Computed values

4H-SiC in P63mc, Al on Si's site next to B on C's site, in its lowest form at each charge | DFT-HSE06 (remark: its two charges lie on unlike sites or axes; a charge isn't stable at this strain; not checked against measurements) | transition level above the valence band top at +2% biaxial strain in the (001) plane (+4/0): -0.035 eV